First-principles data

compound  symmetry  theory  density of states within about 0.4 eV of the Fermi energy [states/eV per atom]
LaRhSiN  P4/nmm, tetragonal  HSE06  0.267